Q: What does ωB97X-D3(BJ) give for gaseous V(SH)2⁻ (quintet, anion of: bis(sulfanyl)vanadium)?
A: The V–S distance (center to ligand) is 2.397 Å and the S–V–S angle is 180 degrees.

Task: estimate the PBEsol ΔSCF on r²SCAN+rVV10 geometries result for a Cl atom (bonded to Ir of the surface; one of 3 alike) of reacted GeCl4 (split into ClGe (on Ir) and 3 × Cl (on Ir)) on p(2×2)-O/Ir(111) (0.25 ML, fcc hollow) (coverage 0.98 × 10¹⁴ cm⁻²) (remark: not checked against measurements; other products may be lower).
Answer: Cl 2p3/2 core-level shift (CLS) from Cl bound to Ge in gas-phase GeCl4 after conversion to the vacuum scale by adding the adsorbate-free surface's work function -3.68 eV

Q: What does r2SCAN give for P-segregated Ru(0001)/3C-SiC(111) coincidence interface, Si-terminated (substitution at the most open Ru site, coverage one solute per 0.76 nm², 4 and 3 surface cells matched, relative rotation 30°, SiC strained 1.4% and 1.4%) (remark: not checked against measurements; an idealized interface, with no sites tried inside the SiC)?
A: The impurity segregation energy with respect to the substitutional position in bulk Ru (negative = attractive) is -1.01 eV.

Q: What does PBEsol ΔSCF on r²SCAN+rVV10 geometries give for a surface Mo atom (bonded to O and 10 Mo, and to Cl of the adsorbate; 1.1 Å below the adsorbate-free surface's top heavy atom; one of 4 alike) beside reacted HfCl4 (split into Cl3Hf (on Mo and O) and Cl (on Mo)) on (110) surface of molybdenum with a 2×1 superstructure of oxygen in threefold hollows at half-monolayer coverage (coverage 0.89 × 10¹⁴ cm⁻²) (remark: its lab check passed, but had no case like this; other products may be lower)?
A: The binding energy Eb of the molybdenum 3d5/2 level with respect to the Fermi energy after calibration to one experimental line is 227.96 eV and the Mo 3d5/2 binding energy shift relative to the substrate peak is 0.07 eV.

Q: What does r2SCAN give for N on O's site in amorphous Ga-Zn oxide (Ga:Zn = 2:1) (charge -1, as a nitride ion, with N bonded to Ga at 1.85 Å, Zn at 1.98 Å, Ga at 1.98 Å, Zn at 2.01 Å) (remark: a learned potential made the glass)?
A: The highest harmonic wavenumber of the defect with the host atoms frozen is 711 1/cm and the Bader charge of that N is -1.57 e.

Q: What does scalar-relativistic ωB97M-V give for a neutral Sn atom interacting with a neutral Bi atom in vacuum (lowest electronic state found, relative to the separated-atom limit) (remark: not checked against measurements)?
A: The interaction energy at a separation of 0.9 Å is 579.1 eV, the interaction energy at a separation of 1 Å is 367.7 eV and the interaction energy at a separation of 1.1 Å is 234.8 eV.

Q: What does r²SCAN with semicore states give for a Ga atom (bonded to 5 O at 1.87 to 2.00 Å) in amorphous In-Ga-Zn oxide (In:Ga:Zn = 4:1:1) (defect-free, quenched sample 3) (remark: such values missed their lab check; a learned potential made the glass)?
A: The ⁷¹Ga C_Q is 15.9 MHz.

Task: estimate the HSE06 on r²SCAN geometries result for an O atom (bonded to 1 In and 2 Ga; 3.91 Å from the defect) at an O vacancy holding two H (charge 0; as two H on metals; the missing O was bonded to 2 Ga and 1 Zn; nearest metals Ga at 1.7 Å, Ga at 1.9 Å, Zn at 2.0 Å, Zn at 3.8 Å and In at 3.9 Å) in InGaZnO4 (amorphous) (remark: such values missed their lab check; a learned potential made the glass).
Answer: nuclear quadrupole coupling constant C_Q of ¹⁷O 5.24 MHz